Calculated properties

Compound, Space group, Method, Computed band gap [eV]
GeSi5, I-4m2, HSE06 hybrid DFT, 1.09